Computed values

An In atom (neighbours O at 2.04, 2.06, 2.16 and 2.27 Å; H at 1.80 Å; nearest metal Zn at 2.78 Å; 1.8 Å from the defect) at interstitial H (charge -1; as H on metal; nearest metals In at 1.8 Å, Zn at 1.8 Å, In at 3.0 Å, Zn at 3.1 Å and Zn at 3.2 Å) in amorphous In-Ga-Zn oxide (In:Ga:Zn = 2:1:2) was studied in r²SCAN (remark: not checked against measurements; a learned potential made the glass; usually not the lowest form at this charge; without the cell's charged background, about 0.2 eV higher per unit of positive charge; with the core hole its sign may differ), where its initial-state In 1s binding-energy shift (relative to its element's mean in the defect-free film) equals -0.30 eV and its initial-state In 1s binding-energy shift (relative to the same atom without the defect) equals -0.12 eV.